{"compound": "TiTa4W5", "space_group": "P4/mmm", "method": "PET-MAD-S 1.6 (machine-learned potential)", "incompressibility [GPa]": 191}